Simulation summary

- substitutional N on an O site near the amorphous Al2O3/amorphous InGa3Zn2O8 interface, 2.5 angstroms inside the InGa3Zn2O8 (amorphous) from interface 1: HISS (remark: one site in one model; shallow levels aren't counted; includes a wider rearrangement of the stack; a more oxidized form may be more stable) equilibrium trap charge state with EF at Ev of a-InGa3Zn2O8 5 e, equilibrium charge state at EF = EC in a-InGa3Zn2O8 -1 e